DFT results

RhMn₂N (R3̄m) by r²SCAN -> Mn 3d PDOS per atom integrated over occupied states 5.4, mean energy of the filled manganese 3d states measured from the Fermi level -3.44 eV, Rh 4d PDOS per atom integrated over occupied states 8.4, mean energy of the filled rhodium 4d states measured from the Fermi level -2.69 eV, N 2p PDOS per atom integrated over occupied states 4.4, mean energy of the filled nitrogen 2p states measured from the Fermi level -5.54 eV
Zn₂LiK₃F₉ (P3̄m1) by r²SCAN -> K 3p PDOS per atom integrated over occupied states 6.0, mean energy of the filled potassium 3p states measured from the Fermi level -9.90 eV, Zn 3d PDOS per atom integrated over occupied states 9.8, mean energy of the filled zinc 3d states measured from the Fermi level -4.07 eV, F 2p PDOS per atom integrated over occupied states 5.8, mean energy of the filled fluorine 2p states measured from the Fermi level -1.99 eV
MoFeLaCaO₆ (Pc) by r²SCAN+U -> La 5d PDOS per atom integrated over occupied states 1.2, occupied La 5d band center relative to the valence band maximum -4.34 eV, La 4f PDOS per atom integrated over occupied states 0.2, occupied La 4f band center relative to the valence band maximum -3.29 eV, Fe 3d PDOS per atom integrated over occupied states 5.7, occupied Fe 3d band center relative to the valence band maximum -6.67 eV
C2H8Br2CdN4S2 (Pnma) by r²SCAN+rVV10 -> H 1s PDOS per atom integrated over occupied states 0.5, occupied H 1s band center relative to the valence band maximum -7.98 eV, S 3p PDOS per atom integrated over occupied states 4.5, occupied S 3p band center relative to the valence band maximum -1.61 eV, Br 4p PDOS per atom integrated over occupied states 5.7, occupied Br 4p band center relative to the valence band maximum -1.41 eV
Pt3V2Se8 (Pbam) by r²SCAN -> Pt 5d PDOS per atom integrated over occupied states 8.6, occupied Pt 5d band center relative to the valence band maximum -3.39 eV, V 3d PDOS per atom integrated over occupied states 3.8, occupied V 3d band center relative to the valence band maximum -2.10 eV, Se 4p PDOS per atom integrated over occupied states 4.3, occupied Se 4p band center relative to the valence band maximum -3.28 eV
WVAs₄ (Cm) by r²SCAN -> As 4p PDOS per atom integrated over occupied states 3.4, mean energy of the filled arsenic 4p states measured from the Fermi level -4.22 eV
ThTl₂As₂O₆ (C2/m) by r²SCAN+rVV10 -> Tl 6s PDOS per atom integrated over occupied states 1.9, occupied Tl 6s band center relative to the valence band maximum -3.88 eV, Tl 6p PDOS per atom integrated over occupied states 0.6, occupied Tl 6p band center relative to the valence band maximum -3.01 eV, Th 6d PDOS per atom integrated over occupied states 1.5, occupied Th 6d band center relative to the valence band maximum -4.31 eV
Cs₈I₄Br₃ (C2/m) by r²SCAN+rVV10 -> Cs 5p PDOS per atom integrated over occupied states 6.0, occupied Cs 5p band center relative to the valence band maximum -10.56 eV, I 5p PDOS per atom integrated over occupied states 5.8, occupied I 5p band center relative to the valence band maximum -4.11 eV, Br 4p PDOS per atom integrated over occupied states 5.8, occupied Br 4p band center relative to the valence band maximum -4.38 eV